{"compound": "L21 CeAu2In", "method": "r²SCAN", "Ce 5d PDOS per atom integrated over occupied states": 2.4, "occupied Ce 5d band center relative to the Fermi level [eV]": -2.90, "Ce 4f PDOS per atom integrated over occupied states": 1.1, "occupied Ce 4f band center relative to the Fermi level [eV]": -0.45, "Au 5d PDOS per atom integrated over occupied states": 9.6, "occupied Au 5d band center relative to the Fermi level [eV]": -4.60}
{"compound": "LaYRu4P4", "space_group": "P4/mmm", "system": "99Ru Mössbauer spectrum", "method": "r²SCAN", "Ru IS vs. Ru metal [mm/s]": -0.42, "e²qQ for Ru [mm/s]": 0.13, "ruthenium electric field gradient (Vzz) [×10²¹ V/m²]": 1.74, "Ru quadrupolar asymmetry parameter ηQ": 0.63}
{"compound": "GaZrSbO6", "space_group": "P4_2nm", "method": "r²SCAN", "calculated min. direct gap [eV]": 3.32, "calculated band gap including spin-orbit coupling [eV]": 3.32}
{"compound": "FeAl4O7", "space_group": "Cmcm", "method": "r2SCAN+U shifted to the HSE06 gap", "direct-transition absorption onset at α = 1 × 10⁴ cm⁻¹ [eV]": 5.06, "calculated absorption onset relative to the band gap [eV]": 1.92, "direct-transition absorption onset at α = 10 × 10⁴ cm⁻¹ [eV]": 6.13, "α at 589 nm (direct transitions only) [per μm]": 0.00, "ideal solar cell efficiency η (thickness L = 0.5 μm, direct absorption) [%]": 0.4}